Calculated properties

[r²SCAN on HSE06 geometries] monoclinic HfO2 [P2_1/c, No. 14], strontium at the hafnium position next to tantalum at the hafnium position, charge 0, spin 1/2, about C1 symmetry, nucleus: Hf with 7 O at 2.03 to 2.27 Å, 3.89 Å from the atom with the most spin (remark: the isotropic part lacks core polarization): ¹⁷⁷Hf isotropic hyperfine parameter a_iso = 4.21 MHz, ¹⁷⁷Hf dipolar HFC A_dip (A∥ = A_iso + 2A_dip) = 3.16 MHz
[r²SCAN on HSE06 geometries] ordered Hf0.5Zr0.5O2 [Pc, No. 7], aluminum at the zirconium position next to fluorine at the oxygen position, polar orthorhombic phase, Hf and Zr in alternate (001) planes, charge +1, spin 1/2, on the O site with 2 Hf and 1 Zr at a mean 2.11 Å, about C1 symmetry, nucleus: Hf with 7 O at 2.02 to 2.30 Å, 2.3 Å from the atom with the most spin (remark: a lower, rearranged state exists; the isotropic part lacks core polarization): ¹⁷⁷Hf isotropic hyperfine parameter a_iso = -9.05 MHz, ¹⁷⁷Hf dipolar HFC A_dip (A∥ = A_iso + 2A_dip) = -0.22 MHz
[DD-PBE0 on HSE06 geometries] HfSiO4 [I4_1/amd, No. 141], lanthanum at the hafnium position next to a missing oxygen atom, charge 0, spin 1/2, about Cs symmetry, nucleus: Hf with 7 O at 2.04 to 2.25 Å, 3.16 Å from the atom with the most spin (remark: this charge is never the stable one; the isotropic part lacks core polarization): ¹⁷⁷Hf isotropic hyperfine parameter a_iso = -4.93 MHz, ¹⁷⁷Hf dipolar HFC A_dip (A∥ = A_iso + 2A_dip) = 1.99 MHz
[r²SCAN on HSE06 geometries] quartz (SiO2) [P3_221, No. 154], boron at the silicon position next to hafnium at the silicon position, charge 0, spin 1/2, about C1 symmetry, nucleus: Hf with 4 O at 1.90 to 2.03 Å, part of the defect, 2.03 Å from the atom with the most spin (remark: the isotropic part lacks core polarization): ¹⁷⁷Hf isotropic hyperfine parameter a_iso = -3.29 MHz, ¹⁷⁷Hf dipolar HFC A_dip (A∥ = A_iso + 2A_dip) = 4.85 MHz